Simulation summary

Formula  Case  Theory  Remark  Energy relative to the wurtzite phase [meV per formula unit]
layered hexagonal (held flat) GaN with Lu on 25% of the cation sites  stress-free, one quasi-random Ga36Lu12N48 cell  LDA  not checked against measurements  283.4
Hf/C co-doped AlN (4.17% Hf on metal sites, 4.17% C on anion sites) constrained to the flat-layered hexagonal geometry  zero stress, one Al46Hf2C2N46 special quasirandom structure (SQS)  r²SCAN+rVV10  not checked against measurements  198.7